DFT results

1. gas-phase reaction Ru(EtCp)(dmpd) + HF → Ru(EtCp)F + Hdmpd, dmpd: 2,4-dimethylpentadienyl: ωB97M(2)//PBE0-D3(BJ) (remark: not checked against measurements; the saddle lies below the separated products; the barrier from the reactants' complex may be much higher) activation enthalpy at 298 K (one step, from separated reactants) 85.1 kJ/mol
2. amorphous In-Ga-Zn oxide (In:Ga:Zn = 10:1:1), O atom (bonded to 4 In; 3.25 Å from the defect) at an O vacancy holding one H (charge +1; as H on metal; the missing O was bonded to 2 In, 1 Ga and 1 Zn; nearest metals In at 2.1 Å, Zn at 2.2 Å, In at 2.2 Å, Ga at 2.4 Å and In at 3.6 Å): LAK on r2SCAN geometries (remark: such values missed their lab check; a learned potential made the glass) quadrupole coupling C_Q of ¹⁷O -2.87 MHz